cobalt metal in R-3m, no. 166 was studied in HSE06, where its theoretical energy gap equals 0.0 eV. In the lab, Co (phase not stated) shows a band gap of 0 eV (a metal, no gap).